{"formula": "gas-phase dissociation Nb(NMe2)3 → Nb(NMe2)2 + NMe2", "xc": "PBE0-D3(BJ)//ωB97X-D3(BJ)", "remark": "not checked against measurements", "0 K bond dissociation energy [eV]": 3.25}
{"formula": "a-In–Ga–Zn–O with cation ratio In:Ga:Zn = 2:1:2", "case": "Ga atom (bonded to 4 O; 3.19 Å from the defect) at interstitial H (charge -1; as H on metal; nearest metals Ga at 1.6 Å, Ga at 2.1 Å, Zn at 2.9 Å, Ga at 3.2 Å and Ga at 3.2 Å)", "xc": "HSE06 on r2SCAN geometries", "remark": "such values missed their lab check; a learned potential made the glass; usually not the lowest form at this charge; the sign means little, as η is near 1", "C_Q (e²qQ/h) of ⁷¹Ga [MHz]": 10.0}
{"formula": "(0001)-oriented β-Si3N4 with surface concentrations of 6.0 × 10¹⁴ NH2/cm² and 6.0 × 10¹⁴ NH/cm²", "case": "N atom (in C6H19HfN4; bonded to 2 C and Hf; one of 2 alike) of the adsorbed product of the step N-Hf(NEtMe)3* + N2H4 → N-Hf(NEtMe)2(NHNH2)* + HNEtMe (earlier: Hf(NEtMe)4 binds at N-H and loses NEtMe as HNEtMe), areal coverage of 0.67 per square nanometer", "xc": "r2SCAN on r2SCAN+rVV10 geometries", "remark": "the product may have lower forms", "Q_Bader of N (ground state) [e]": -1.26, "final-state partial charge on N from Bader analysis, including the charge of the core hole [e]": -1.19, "gain in QTAIM electron population of the adsorbate due to the core hole (exaggerates the charge transfer)": 0.16, "spread of the N 1s initial-state shifts across like atoms (highest minus lowest) [eV]": 0.28}
{"formula": "a free-standing (111) film of 5 cation layers cut from polar orthorhombic (Pca21) ZrO2", "case": "polar axis c, bare", "xc": "PBEsol on r2SCAN+rVV10 geometries", "remark": "not checked against measurements; includes the effect of the field from its faces' net charge", "surface excess energy per unit area relative to the parent crystal, averaged over both sides [J/m^2]": 1.291, "relative energy ΔE referenced to monoclinic P21/c bulk [meV per cation]": 421.0}
{"formula": "cleavage of the Si–N bond of the silicon nitride cluster model Si(NH2)3-N(SiH3)2 by H3PO4 in aqueous solution", "case": "microsolvated by 3 extra waters, 1 mol/L etchant, associative route", "xc": "r2SCAN-D4/SMD//B3LYP-D4", "remark": "this method missed its lab check", "relative Gibbs energy of the pre-reactive complex (25 °C, separated reactants as zero) [kJ/mol]": -10.1, "first transition-state free energy referenced to the reactants at infinite separation (silicon–oxygen bond formation, 25 °C) [kJ/mol]": 5.2, "free energy of intermediate 1 (adduct) at 25 °C with respect to the separated reactants [kJ/mol]": -27.3, "Gibbs energy ΔG at 25 °C of transition state 2 (2 hydrogen transfers) referenced to infinitely separated reactants [kJ/mol]": -23.4, "ΔG(IM2) relative to isolated reactants (adduct, T = 25 °C) [kJ/mol]": -72.6, "free energy of the third transition state (2 hydrogen transfers) relative to the isolated reactants at 25 °C [kJ/mol]": -44.2}
{"formula": "orthorhombic Si2N2O", "sg": "Cmc21, no. 36", "case": "Zn replacing Si (Zn_Si), charge -2, atom: O with 1 Si at 1.56 Å and 1 Zn at 1.88 Å, 1.9 Å from the defect", "xc": "r2SCAN ΔSCF", "remark": "such values missed their lab check", "O 1s BE shift vs. pristine crystal [eV]": -3.45, "initial-state O 1s binding-energy shift with respect to the pristine crystal [eV]": -3.06, "final-state term of the O 1s CLS (referenced to the defect-free bulk) [eV]": -0.39}
{"formula": "wurtzite-type AlN with gallium substituted on 4.17% and yttrium on 4.17% of the cation sites", "case": "zero stress, one Al44Ga2Y2N48 special quasirandom structure (SQS), single-domain", "xc": "PBEsol", "remark": "the same calculation in r2SCAN+rVV10 missed its lab check", "piezoelectric tensor component d33 [pm/V]": 6.9, "piezoelectric tensor component d31 [pm/V]": -2.9, "piezoelectric tensor component d15 [pm/V]": -3.6, "d33,f piezo coefficient of a clamped thin film (c-axis direction) [pm/V]": 4.92}
{"formula": "rock salt AlN with Mg on 8.33% of the cation sites and Hf on 8.33% of the cation sites", "case": "stress-free, one quasi-random Al40Mg4Hf4N48 cell", "xc": "LDA", "remark": "the same calculation in r2SCAN+rVV10 missed its lab check", "relative energy (wurtzite phase = 0) [meV per formula unit]": 114.1}
{"formula": "CoSi2", "sg": "Fm-3m", "case": "stoichiometric crystal", "xc": "r2SCAN + transition-state theory with r2SCAN vibrations", "remark": "this method missed its lab check on diffusion in compounds; the vibrations may not be converged with the k-points; a lower path may exist", "log10 of the mass-transport (non-tracer) diffusion coefficient of Co in cm²/s at 100 °C": -47.2, "log10 of the mass-transport (non-tracer) diffusion coefficient of Co in cm²/s at 300 °C": -31.8, "log10 of the mass-transport (non-tracer) diffusion coefficient of Co in cm²/s at 400 °C": -27.4, "pre-exponential term D_0 of Co diffusion (net transport, not tracer) [cm²/s]": 0.002}
{"formula": "gas-phase reaction S(OH) → S + OH", "xc": "PBE0-D3(BJ)", "initial-state S-O bond length for the ligand that is lost [Å]": 1.626, "summed Wiberg-Mayer bond order to the departing ligand": 1.16, "relaxed force constant of the breaking bond [N/m]": 490, "net Bader charge on the leaving group in the reactant [e]": -0.50, "bond snapping energy (electronic, unrelaxed fragments) [kJ/mol]": 333}
{"formula": "Hf(HN(CH3)2)(N(CH3)2)2CpN adsorbed on Hf/N-terminated HfN(100)", "xc": "rev-vdW-DF2", "remark": "the program warned about an electronic state", "shortest Hf–N bond length between adsorbate and surface [Å]": 2.22, "shortest Hf(adsorbate)–Hf(surface) bond length [Å]": 3.05, "shortest N–Hf bond length between adsorbate and surface [Å]": 1.99, "shortest C–Hf bond length between adsorbate and surface [Å]": 2.71, "longest intra-adsorbate Hf-N bond length [Å]": 2.51, "C-N bond length of the adsorbed species [Å]": 1.47}
{"formula": "gaseous TeH(OEt)", "case": "name: ethoxohydridotellurium", "xc": "ωB97M-V//ωB97X-D3(BJ)", "Te 5p AO contribution to the ionized MO (vertical ionization) [%]": 92, "O 2p AO contribution to the ionized MO (vertical ionization) [%]": 5, "r.m.s. radius of the orbital that loses an electron on vertical ionisation [Å]": 1.6}
{"formula": "EDA-assisted Si–Si hydrolysis step in aqueous silicon etching (cluster model Si(SiH3)F2-SiH3)", "case": "microsolvated by 3 extra waters, 1 mol/L etchant, associative route", "xc": "ωB97M-V/SMD//B3LYP-D4", "remark": "this method missed its lab check", "electronic energy ΔE of the prereaction complex referenced to the free reactants [kJ/mol]": -37.4, "electronic energy of TS1 (Si–O bond formation and H transfer) relative to the separated reactants [kJ/mol]": -23.4, "electronic energy of adduct IM1 with respect to the separated reactants [kJ/mol]": -105.9, "E_el(TS2, H transfer) − E_el(separated reactants) [kJ/mol]": -79.3, "electronic energy of the second intermediate (adduct) relative to the isolated reactants [kJ/mol]": -74.7, "electronic energy of the third transition state relative to the separated reactants (Si-Si breaks) [kJ/mol]": -62.5}
{"formula": "gas-phase reaction Si(NMe2)3 → Si(NMe2)2 + NMe2", "xc": "PBE0-D3(BJ)", "initial-state Si-N bond length for the ligand that is lost [Å]": 1.728, "summed Wiberg-Mayer bond order to the departing ligand": 0.89, "relaxed force constant of the breaking bond [N/m]": 370, "net Bader charge on the leaving group in the reactant [e]": -0.76, "bond snapping energy (electronic, unrelaxed fragments) [kJ/mol]": 252}
{"formula": "otherwise H-covered Si(001)-2×1, with one P atom in the nearest like top site that isn't bonded to the site", "case": "reaction SiHCl3(g) → SiHCl2* + Cl* (dissociative adsorption) at the two atoms of one dimer (bare Si and bare Si), no H on P, 2.36 nm² cell", "xc": "RPBE//r2SCAN+rVV10", "remark": "not checked against measurements", "energy of adsorption before reaction, with negative values for bound states [eV]": 0.12, "reaction energy relative to the separated reactants [eV]": -1.54}
{"formula": "Si", "case": "Al–Au complex (Al_Si–Au_Si), spin magnetic moments of 1 and 0 μB in charge states -1 and -2, respectively", "xc": "HSE06", "double acceptor level (−/2−) above E_v [eV]": 1.00, "double acceptor level (−/2−) below E_c [eV]": 0.14}